According to r2SCAN, KCa3SbO6 in R-3c has a bandgap (r2SCAN, SOC not included) of 3.78 eV. At the r2SCAN level, C20H20F4N8O10 in P-1 shows a bandgap (r2SCAN, SOC not included) of 3.34 eV. According to r2SCAN, SiSe2 in P2_1/c has a bandgap (r2SCAN, SOC not included) of 2.67 eV. Experimentally, SiSe2 (phase not stated) has a band gap of 2.4 eV. At the r2SCAN level, Ag3BiO3 in I4_1 shows a bandgap (r2SCAN, SOC not included) of 1.87 eV.